Crystal & Symmetry & System & Theory & Density of states within about 0.4 eV of the Fermi level [states/eV per atom] & Spin polarisation near the Fermi level [%] & Net spin moment of the cell [μB] & Largest spin moment on one atom [μB] \\
\hline
FeTi$_{2}$P$_{2}$Cl$_{2}$ & P1, #1 & $\mathrm{Se_{P}}$ center (4-fold site), 1/8 substitution & r2SCAN & 0.469 & -33.38 & 7.193 & 2.332 \\